First-principles data

r2SCAN+rVV10 gives the band of the O-H stretch of weakly hydrogen-bonded OH bonded to Hf and Si (one mode per cell) at the reacting site after the step (O)2HfCl2* + H2O → (O)2HfCl(OH)* + HCl (earlier: HfCl4 binds at O-H and loses Cl as HCl, then the grafted group loses Cl as HCl to another O-H) on amorphous SiO2 with 4.1 OH/nm² (in-plane cell area of 1.5 nm²) (remark: such values missed their lab check in r2SCAN+rVV10; one small patch, and a learned potential made the glass; the product may have lower forms; rough for a hydrogen-bonded group) an anharmonic frequency (Morse estimate) of 3444 1/cm.
r2SCAN+rVV10 gives the band of the O-H stretch of weakly hydrogen-bonded OH bonded to Ga and In (one mode per cell) at the reacting site before the step O-H* + O-Si(SiCl3)Cl2* → (O)2Si(SiCl3)Cl* + HCl (earlier: Si2Cl6 binds at O-H and loses Cl as HCl; SiCl3 = trichlorosilyl) on amorphous InGaZnO4 with 6.9 OH per nm² (1.2 nm² cell) (remark: such values missed their lab check in r2SCAN+rVV10; one small patch, and a learned potential made the glass; rough for a hydrogen-bonded group) an anharmonic frequency (Morse estimate) of 3515 1/cm.